Computed values

Ag3TaTe4 (space group P-43m), (110) surface, ending in half a plane of Ag2Te2 over AgTaTe2, from the bulk band edges by DFT-HSE06 -> ionisation energy 4.78 eV
berlinite-type gallium phosphate, neutral vacancy on the P sublattice (V_P), in the phosphorus-rich limit by DFT-r2SCAN -> formation enthalpy 12.87 eV
hexagonal lanthanum oxide (space group P-3m1, #164), Sr–N defect pair (Sr_La–N_O) by PBE0 (remark: the host may rearrange around N_O–Sr_La(+2)) -> trap level Et − Ev (3+/2+) 2.21 eV
Cu2 Hg1 Se2 Sn1 Te2 (space group C2, #5), vacancy on the Cu sublattice (V_Cu), defect formation energy minimized over growth conditions by r²SCAN+rVV10 with HSE06 band edges -> ΔEf(q = 0) with the Fermi energy at the VBM 0.42 eV, ΔEf(q = -1) with the Fermi energy at the VBM 0.47 eV